Computed values

Crystal; Space group; System; Theory; Remark; Dissociative adsorption barrier of gas-phase H2 (r2SCAN) [eV]; Activation barrier E_a for H2(ads) dissociation calculated with the r2SCAN functional [eV]; r2SCAN TS energy for H2 dissociation relative to the gas-phase molecule and clean surface [eV]
Ca3Mg4Si4; Immm; (100) surface; r²SCAN; on the Ca side of (100), nearest to Ca and Si; 0.13; 0.23; 0.13